{"compound": "B4O3N2", "space_group": "Fdd2", "method": "DFT (r2SCAN)", "mass density [g/cm3]": 2.20, "energy relative to the most stable decomposition products [meV atom⁻¹]": 35, "E_coh per atom [eV atom⁻¹]": 6.75}
{"compound": "Bi2CrSbS6", "space_group": "P2_1/m", "method": "r2SCAN+rVV10", "mass density [g/cm3]": 5.54, "energy relative to the most stable decomposition products [meV atom⁻¹]": 30, "E_coh per atom [eV atom⁻¹]": 3.56}
{"compound": "Mn6Si2B", "space_group": "P-62m", "method": "DFT (r2SCAN)", "enthalpy of formation [eV atom⁻¹]": -0.31}
{"compound": "LaMnNiSi2", "space_group": "P4/nmm", "method": "DFT (r2SCAN)", "mass density [g/cm3]": 5.89, "energy relative to the most stable decomposition products [meV atom⁻¹]": -12, "E_coh per atom [eV atom⁻¹]": 4.95, "Fermi-level density of states [per eV per atom]": 0.46}
{"compound": "NiScSe", "space_group": "P-3m1", "method": "r2SCAN+rVV10", "mass density [g/cm3]": 4.91, "energy relative to the most stable decomposition products [meV atom⁻¹]": 353, "E_coh per atom [eV atom⁻¹]": 4.88, "Fermi-level density of states [per eV per atom]": 0.42}
{"compound": "CsLiMn2P2", "space_group": "P4/nmm", "method": "r2SCAN+rVV10", "volume [A^3/atom]": 21.2}
{"compound": "MgAuInSe2", "space_group": "P2_1/m", "method": "r2SCAN+rVV10", "mass density [g/cm3]": 7.13, "energy relative to the most stable decomposition products [meV atom⁻¹]": 39, "E_coh per atom [eV atom⁻¹]": 3.56, "Fermi-level density of states [per eV per atom]": 0.08}
{"compound": "Sr5Bi6NiO12Br6", "space_group": "Amm2", "method": "r2SCAN+rVV10", "enthalpy of formation [eV atom⁻¹]": -2.00}